First-principles data

Compound, Symmetry, System, Functional, Remark, "log₁₀ K_pair at 100 °C (dilute-limit equilibrium ratio of pair concentration to the product of isolated-solute concentrations, all per host atom)", "log₁₀ K_pair at 400 °C (dilute-limit equilibrium ratio of pair concentration to the product of isolated-solute concentrations, all per host atom)"
Cu, Fm-3m, "Zn-O pair (Zn on Cu's site and interstitial O), 108-site supercell", RPBE on rescaled r2SCAN geometries, "not checked against measurements; only an order of magnitude, with no vibrational entropy", 2.2, 1.8